DFT results

Formula & Symmetry & Theory & Calculated band gap [eV] & measured \\
\hline
zinc-blende GaP & F-43m & HSE06 & 2.24 & band gap 2.24 eV (sphalerite, 298 K) \\